[r²SCAN-D4//PBE0-D3(BJ)] gas-phase reaction Ta(NEt)(NH2)3 → Ta(NEt)(NH2)2 + NH2 (remark: not checked against measurements): bond dissociation enthalpy, ΔH_298 = 410.2 kJ mol⁻¹
[ωB97M-V//PBE0-D3(BJ)] gas-phase reaction TeMeCl → TeCl + Me (remark: spin-orbit coupling is treated only roughly): bond dissociation enthalpy, ΔH_298 = 218.1 kJ mol⁻¹, reaction Gibbs free energy at 298 K and 1 bar = 178 kJ mol⁻¹, reaction Gibbs free energy at 500 K and 1 bar = 151 kJ mol⁻¹, reaction Gibbs free energy at 700 K and 1 bar = 123 kJ mol⁻¹
[r²SCAN-D4//PBE0-D3(BJ)] gas-phase reaction Ge(CH2Ph)Cl3 → GeCl3 + CH2Ph: bond dissociation enthalpy, ΔH_298 = 244.4 kJ mol⁻¹
[ωB97M-V//PBE0-D3(BJ)] gas-phase reaction AsH2Ph → AsH2 + Ph (remark: not checked against measurements): bond dissociation enthalpy, ΔH_298 = 304.3 kJ mol⁻¹, reaction Gibbs free energy at 298 K and 1 bar = 256 kJ mol⁻¹, reaction Gibbs free energy at 500 K and 1 bar = 223 kJ mol⁻¹, reaction Gibbs free energy at 700 K and 1 bar = 189 kJ mol⁻¹
[ωB97M(2)//PBE0-D3(BJ)] gas-phase reaction Ta(CF3)Cl4 → Ta(CF3)Cl3 + Cl: bond dissociation enthalpy, ΔH_298 = 364.8 kJ mol⁻¹
[r²SCAN-D4//PBE0-D3(BJ)] gas-phase reaction SeEtCl → SeCl + Et: bond dissociation enthalpy, ΔH_298 = 235.8 kJ mol⁻¹
[r²SCAN-D4//PBE0-D3(BJ)] gas-phase reaction WF2(OH)4 → WF(OH)4 + F: bond dissociation enthalpy, ΔH_298 = 480.7 kJ mol⁻¹
[ωB97M(2)//PBE0-D3(BJ)] gas-phase reaction LaCp2I → LaCp2 + I (remark: not checked against measurements): bond dissociation enthalpy, ΔH_298 = 396.3 kJ mol⁻¹